Compound & Symmetry & Case & Method & Remark & Result \\
\hline
the reaction Pt(CH3)* → Pt(CH2)* + H* on Pt(111) & - & - & harmonic transition-state theory on optB88-vdW//rev-vdW-DF2 & the same calculation in rev-vdW-DF2 missed its lab check on barriers; the barrier may be too low, as DFT didn't follow the whole path & log10 of the forward rate coefficient in s⁻¹ at 200 °C 4.1; log10 of the forward rate coefficient in s⁻¹ at 300 °C 5.5; log10 of the forward rate coefficient in s⁻¹ at 400 °C 6.5; log10 of the reverse rate constant in s⁻¹ at 300 °C, per site at unit coverages 6.6 \\
α-cristobalite SiO₂(101) surface with 4.9 single silanol groups per nm² & - & C atom (bonded to 3 H and In; one of 2 alike) of intact adsorbed InMe2(OiPr), θ = 0.61 nm⁻² & r2SCAN+rVV10 & at best metastable, as a reacted form is lower & carbon–hydrogen bond length 1.09 angstrom; carbon–indium bond length 2.14 angstrom; z − z(top heavy atom of the adsorbate-free surface) 1.2 angstrom \\
Al(CH₃)₃* → Al(CH₃)₂* + CH₃* step on Al-terminated RuAl(100) already holding 11.2 CO* per nm² & - & A = 1.07 nm² & RPBE//rev-vdW-DF2 & the layer rearranges into a higher form than its reference, and a lower one may exist; an adsorbed state may be short-lived; the surface itself rearranges; the path may rise further; only an estimate, as no saddle converged & transition-state energy relative to the separately adsorbed products 2.33 eV \\
reaction Ir(EtCp)(chd)* → Ir(cyclo[C(CHCH3)CHCHCHCH])(chd)* + H* on Ir(211) precovered with 7.7 NH per nm² & - & 1.82 nm² cell, chd: 1,3-cyclohexadiene & harmonic transition-state theory on r2SCAN+rVV10//rev-vdW-DF2 & the same calculation in rev-vdW-DF2 missed its lab check on clean surfaces' barriers; may be too fast, as any rise to the separated fragments isn't counted & log10 of the reactive uptake coefficient at 300 °C, excluding site blocking by the layer 0.0 \\
V_O–F complex near the a-ZrO₂/a-Al₂O₃ interface & - & in the amorphous Al₂O₃, 0.1 Å away from interface 1 & hybrid DFT (HSE06) & one site in one model; a metastable level; the glass itself may hold the carrier; the defect moves or rebonds away from this site; includes a wider rearrangement of the stack; this method missed its lab check & (+2/+1) charge transition level above the a-ZrO₂ VBM 0.41 eV; (+1/0) charge transition level above the a-ZrO₂ VBM 4.61 eV \\
gas-phase reaction AlH3(py) → AlH3 + pyridine & - & py: pyridine & a collision-limit estimate on CCSD(T)//PBE0-D3(BJ) & not checked against measurements & upper limit of log10 k∞ (k∞ in s⁻¹) at 200 °C 3.3; upper limit of log10 k∞ (k∞ in s⁻¹) at 300 °C 5.7; upper limit of log10 k∞ (k∞ in s⁻¹) at 400 °C 7.4 \\
elementary step SiBrCH₃* + * → CH₃* + SiBr* on Si-terminated Mo₅Si₃(110) & - & - & harmonic transition-state theory on RPBE//rev-vdW-DF2 & - & log10 of the forward rate coefficient in s⁻¹ at 200 °C -4.3; log10 of the forward rate coefficient in s⁻¹ at 300 °C -1.3; log10 of the forward rate coefficient in s⁻¹ at 400 °C 0.8; log10 of the reverse rate constant in s⁻¹ at 300 °C, per site at unit coverages 2.5 \\
Cl-terminated Si₀.₅Ge₀.₅(100)-(2×1) (one Cl per dimer atom) & - & O atom (in O3Ru; bonded to Ru, and to Si of the surface) of reacted RuO4 (split into O2Ru (on Ge and Si), O (on Ge and Si) and O (on Si)), θ = 0.82 nm⁻² & r2SCAN ΔSCF on r2SCAN+rVV10 geometries & its lab check passed, but had no case like this; one random arrangement of the alloy; other products may be lower & BE(O 1s) relative to E_vac of the surface prior to adsorption (single-line experimental calibration) 536.19 eV \\
gaseous Y(vinyl)Cl2 & - & name: dichloro(vinyl)yttrium & G0W0@ωB97X-D3(BJ)//ωB97X-D3(BJ) & not checked against measurements & ionisation energy of occupied level 7, counted from the highest, degenerate levels grouped 14.7 eV; ionisation energy of occupied level 8, counted from the highest, degenerate levels grouped 16.5 eV; ionisation energy of occupied level 9, counted from the highest, degenerate levels grouped 19.6 eV; ionisation energy of occupied level 10, counted from the highest, degenerate levels grouped 23.6 eV; ionisation energy of occupied level 11, counted from the highest, degenerate levels grouped 23.8 eV; ionisation energy of occupied level 12, counted from the highest, degenerate levels grouped 24.7 eV \\
reaction Ni(tmeda)Cl2* → Ni(tmeda)Cl* + Cl* on Ni/Si-terminated NiSi(111) precovered with 2.6 Si per nm² & - & 1.54 nm² cell, tmeda: tetramethylethylenediamine & harmonic transition-state theory on r2SCAN+rVV10//rev-vdW-DF2 & the same calculation in rev-vdW-DF2 missed its lab check on clean surfaces' barriers; the surface itself rearranges; may be too fast, as any rise to the separated fragments isn't counted; may be bound too weakly, as this method favours another spin; further bonds break past the saddle & log10 of the probability of reaction per surface impingement from the gas at 300 °C 0.0 \\
reaction Cu(iPr-amd)* → Cu* + iPr-amd* on Al-terminated θ-CuAl2(001) precovered with 2.7 CH3CH(CH2)CH3 per nm² & - & 1.83 nm² cell, iPr-amd: N,N'-diisopropylacetamidinate & r2SCAN+rVV10//rev-vdW-DF2 & the same calculation in rev-vdW-DF2 missed its lab check on clean surfaces' barriers; the surface itself rearranges; counts from the reactant's rearranged layer; the search may have missed a lower arrangement of the layer & Ea,app (from the gas-phase reactant) -3.98 eV; TS energy shift, covered minus clean surface, gas-referenced -0.04 eV \\
GaP & No. 216 & primary knock-on gallium atom, PKA coordinated by 4 P, 144-atom supercell, 0 K, recoil about 3° off [110] and 38° from the direction to a bonded neighbor, impact parameter 0.2 Å with the Ga atom 3.9 Å ahead, single trajectory, PKA energy 14.3 eV & r2SCAN molecular dynamics & - & E_kin of the PKA at 59.74 fs 2.23 eV; E_kin of the PKA at 88.52 fs 1.15 eV; E_kin of the PKA at 131.21 fs 0.26 eV; E_kin of the PKA at 195.5 fs 0.05 eV; E_kin of the PKA at 289.42 fs 0.01 eV; E_kin of the PKA at 435.51 fs 0.03 eV \\
non-crystalline Ga-Zn oxide of metal composition Ga:Zn = 5:1 & - & O atom (bonded to 3 Ga and 1 Zn; 3.54 Å from the defect) at interstitial H (charge -1; as a hydroxyl; nearest metals Ga at 2.4 Å, Ga at 2.5 Å, Ga at 2.6 Å, Ga at 2.6 Å and Ga at 2.9 Å) & HSE06 on r2SCAN geometries & such values missed their lab check; a learned potential made the glass; metals trap two of the electrons; includes a lasting rearrangement of the glass; the sign means little, as η is near 1 & ¹⁷O quadrupole coupling constant (C_Q) 2.62 MHz \\
Gd,F-codoped polar orthorhombic Hf₀.₅Zr₀.₅O₂ (Pca2₁) with Gd on 12.5% of cation sites and F on 6.25% of anion sites & - & all stresses relaxed to zero, one SQS model Hf₁₄Zr₁₄Gd₄O₆₀F₄, homogeneous (not domain-wall) switching with polar and spacer layers swapped & r2SCAN+rVV10 & not checked against measurements & energy barrier for polarization reversal 78.5 meV per formula unit; E_reversed − E_initial (dopants fixed in place) 55.5 meV per formula unit; c-axis spontaneous polarization, half the polarization change on switching 48.2 μC cm⁻² \\
intermediate in the aqueous cleavage of the Si-Si bond of Si(OH)3-SiH2CH3 (a cluster model of carbon-doped silicon) by HF2⁻ & - & 3 further explicit waters, etchant at 1 mol/L, associative path; at this point: adduct & ωB97M-V/SMD//B3LYP-D4 & - & WBI(Si–Si_leaving) 0.88; intrinsic atomic orbital (IAO) charge on the Si center 1.52 e; intrinsic atomic orbital (IAO) charge of the departing silicon 0.53 e; Wiberg bond index of the newly formed Si–F bond 0.42 \\
amorphous In-Ga-Zn oxide (In:Ga:Zn = 4:1:1) & - & Zn atom (bonded to 5 O; 3.18 Å from the defect) at interstitial H (charge -1; as H on metal; nearest metals Zn at 1.7 Å, In at 1.9 Å, In at 3.1 Å, Zn at 3.2 Å and In at 3.2 Å) & DFT (r2SCAN) & such values missed their lab check; a learned potential made the glass; usually not the lowest form at this charge & QCC C_Q for Zn-67 11.4 MHz; electric field gradient asymmetry parameter 0.37 \\